* C5H12CdCl3N in Cc, #9: r²SCAN+rVV10 shifted to the HSE06 gap refractive index n along [010] at λ = 589 nm 1.71, n (λ = 589 nm, E at 31° to a) 1.72, refractive index at 589 nm at 27° to the c axis 1.73